DFT results

| crystal | case | functional | remark | result |
|---|---|---|---|---|
| loss of one H atom from adsorbed Hf(NH₃)Br₂ to the Hf/N-terminated HfN(100) surface, leaving Hf(NH₂)Br₂* and H* | - | rev-vdW-DF2 | the barrier may be too low, as DFT didn't follow the whole path | nitrogen-hydrogen distance in the activated complex (bond being broken) 1.38 Å; magnitude of the TS imaginary frequency with the slab atoms held fixed 1286 cm⁻¹; net Bader charge of the adsorbate at the transition state -0.40 e; zero-point energy correction to the forward activation energy -0.18 eV |
| H-transfer step from adsorbed NH₂N to the Pt(111) surface, NH₂N* → NHN* + H* | - | rev-vdW-DF2 | - | nitrogen-hydrogen distance in the activated complex (bond being broken) 1.51 Å; magnitude of the TS imaginary frequency with the slab atoms held fixed 559 cm⁻¹; net Bader charge of the adsorbate at the transition state 0.07 e; zero-point energy correction to the forward activation energy -0.20 eV |
| reaction of adsorbed N₂H₄ with adsorbed F to give adsorbed NH₂NH and adsorbed HF on Ir(211) pre-covered with 12.8 F atoms per nm² | 1.09 nm² cell | rev-vdW-DF2 | the layer rearranges into a higher form than its reference, and a lower one may exist | nitrogen-hydrogen distance in the activated complex (bond being broken) 2.22 Å; hydrogen-fluorine distance in the activated complex (bond being formed) 0.97 Å; magnitude of the TS imaginary frequency with the slab atoms held fixed 296 cm⁻¹; net Bader charge of the adsorbate at the transition state 0.19 e; zero-point energy correction to the forward activation energy -0.11 eV |